First-principles data

WC-type ruthenium monoboride
functional: PET-OMAD-S (machine-learned potential)
V/N: 9.9 Å3/atom

orthorhombic SrPbTi2O6 (strontium lead titanium oxide) in No. 25
functional: PET-OMat-S (machine-learned potential)
remark: doubtful: it relaxed to a cell whose proportions differ from the given one's by over 8%
bulk modulus: 61 GPa